Computed values

1. elementary step H2O* + Cl* → HCl* + OH* on Cu(111): r²SCAN+rVV10//rev-vdW-DF2 (remark: the same calculation in rev-vdW-DF2 missed its lab check) barrier height from the separately adsorbed reactants 1.23 eV
2. reaction Rh(acac)3(g) + 3/2 CH3OH(g) → Rh(s) + 3 Hacac(g) + 3/2 HCHO(g), Hacac: acetylacetone (enol), acac: acetylacetonate: ωB97M-V with measured sublimation enthalpies (remark: this method missed its lab check) reaction enthalpy at 298 K 0.32 eV
3. gaseous ZrCl2(OH)2: PBE0-D3(BJ) magnitude of the dipole moment 3.95 D, E_HOMO -8.94 eV, calculated ΔE_HOMO-LUMO 7.64 eV, zero-point energy (ZPE) 70.7 kJ/mol, S°_298 393 J/(mol K), harmonic wavenumber of the strongest infrared band 4003 cm⁻¹
4. gas-phase reaction Ru(C2H5)Cp(CO)2 + Si(OH)4 → Ru(OSi(OH)3)(C2H5)(CO)2 + CpH, second reactant: a molecular model of a silanol, in a model with no Si-H; surface modeled: silica: ωB97X-D3(BJ) (ωB97X-V for some structures) (remark: the new group bends back onto the metal, which a surface may not allow) entropy of reaction at 298 K and 1 bar -1.0 J/(mol K), change in zero-point energy on reaction -1.9 kJ/mol
5. amorphous indium gallium oxide with an atomic In:Ga ratio of 1:1, O atom (neighbours Ga at 1.91 Å (which has 5 O), In at 2.09 Å (4 O), In at 2.13 Å (5 O); 3.06 Å from the defect) at an O vacancy (charge 0; the missing O was bonded to 2 In and 1 Ga; nearest metals In at 1.8 Å, In at 2.3 Å, Ga at 3.0 Å, Ga at 3.1 Å and Ga at 3.3 Å): r²SCAN ΔSCF (remark: not checked against measurements; a learned potential made the glass) O 1s chemical shift in binding energy, referenced to the average of all O sites in the defect-free film -0.53 eV
6. low-density non-crystalline InGaZnO4 (mass density 5.24 g/cm³), O atom (bonded to 1 Ga and 3 Zn; 4.00 Å from the defect) at interstitial H (charge -1; as H on metal; nearest metals Ga at 1.6 Å, Ga at 1.8 Å, Ga at 2.6 Å, Zn at 2.7 Å and Zn at 3.4 Å): HSE06 on r²SCAN geometries (remark: such values missed their lab check; a learned potential made the glass; usually not the lowest form at this charge) ¹⁷O quadrupole coupling constant (C_Q) 2.48 MHz
7. wz-AlN with a cation-site Lu concentration of 16.7%, film orientation (0001), 0% biaxial strain, single quasi-random Al40Lu8N48 supercell, mono-domain: r²SCAN+rVV10 (remark: not checked against measurements) stress-form piezoelectric constant (e33) 1.85 C/m², stress-form piezoelectric constant (e31) -0.70 C/m², stress-form piezoelectric constant (e15) -0.32 C/m², piezoelectric stress constant e31,f of a clamped thin film -1.48 C/m²
8. regular arsenic-arsenic bond near the interface of Al2O3 with the arsenic-terminated (001) face of In0.5Ga0.5As, 1.2 Å into the In0.5Ga0.5As from interface 2, the lower As-terminated (001) face of In0.5Ga0.5As against Al2O3, total charge 0, reaction: As-As + H2O → As-OH + H-As: HISS (remark: one path at one site in one model; an end point may not be fully relaxed; more than one step, with one saddle converged; not checked against measurements) energy of the transition state with respect to the neutral site plus free H2O 0.67 eV
9. the reaction AlH(CH3)2* → AlH(CH3)* + CH3* on Al/Rh-terminated RhAl(110): optB88-vdW//rev-vdW-DF2 (remark: the same calculation in rev-vdW-DF2 missed its lab check; only an estimate, as no saddle converged) E_TS relative to the gas-phase reactant -2.08 eV
10. product-complex minimum on the gas-phase potential energy surface for the protolysis GaF3 + HCl → GaClF2 + HF, singlet spin state: ωB97M-V//ωB97X-D3(BJ) (remark: not checked against measurements) ΔH(298 K) relative to separated reactants -84.5 kJ/mol
11. Sn2Lu [Cmcm], at the r2SCAN equilibrium geometry, lattice constants ordered c < a < b: PBEsol + Boltzmann transport with a constant mean free path (remark: not checked against measurements) transverse orbital magnetoresistance Δρ/ρ at Bλ = 100 T nm (averaged over three axes) 2.1 %, transverse orbital magnetoresistance Δρ/ρ at Bλ = 1000 T nm (averaged over three axes) 49 %, longitudinal Lorentz-force magnetoresistance Δρ/ρ_0 (three-axis mean, B × mean free path = 100 T nm) 1.1 %, longitudinal Lorentz-force magnetoresistance Δρ/ρ_0 (three-axis mean, B × mean free path = 1000 T nm) 23 %
12. a C dangling bond (backed by three C, a C on a Si site of the top layer) with N in place of the C near the interface of SiO2 on the polar faces of 4H-SiC (model 4), 1.1 Å into the 4H-SiC from interface 1, the Si face, (0001), of 4H-SiC against SiO2: TASK (remark: one site in one model; one charge is only metastable; the same calculation in HSE06 missed its lab check) trap energy E_T − E_V for the +2/+1 transition, with E_V of 4H-SiC -0.54 eV, trap energy E_T − E_V for the -1/-2 transition, with E_V of 4H-SiC 3.06 eV
13. TiN(111), with a full layer of O in the places of the next N, and H on one O in three, dicarbonyl(methylcyclopentadienyl)(nitrosyl)molybdenum adsorbed, 0.93 nm² cell: r²SCAN+rVV10 d_min(O_molecule–H_surface) 1.86 Å, net QTAIM (Bader) charge of the adsorbed species 0.02 e
14. ruthenium metal [P63/mmc], constant hydrostatic P = −2 GPa, tension ∥ [2-1-10], other σ_ij relaxed, σ and ε referenced to the state under P alone: DFT-r2SCAN smallest Christoffel matrix eigenvalue ρv² over all directions at 10% tensile strain 60.7 GPa
15. β-Si3N4 [P63/m], Fe on Si's site, charge -1, 5 unpaired electrons, no free-carrier scattering, 1e20 defects/cm³: PBEsol (partly with r²SCAN force constants) + T-matrix and Boltzmann transport (remark: the same calculation in r2SCAN missed its lab check on dopants that give free carriers; the defect's scattering is probably a little low; leaves out scattering by the defect's spin or reorientation; this method makes the pure crystal's conductivity far too high) mean phonon-defect scattering rate τ⁻¹ at a frequency of 2 THz 1.0 ns⁻¹, mean phonon-defect scattering rate τ⁻¹ at a frequency of 3 THz 12 ns⁻¹, mean phonon-defect scattering rate τ⁻¹ at a frequency of 4 THz 38 ns⁻¹, mean phonon-defect scattering rate τ⁻¹ at a frequency of 6 THz 180 ns⁻¹, mean phonon-defect scattering rate τ⁻¹ at a frequency of 8 THz 150 ns⁻¹, mean phonon-defect scattering rate τ⁻¹ at a frequency of 12 THz 110 ns⁻¹
16. gas-phase ion-pair formation e⁻ + Ti(NMe2)(OH)3 → Ti(NMe2)(OH)2⁺ + OH⁻ + e⁻: ωB97M-V//ωB97X-D3(BJ) (remark: not checked against measurements) thermochemical threshold at 0 K 9.38 eV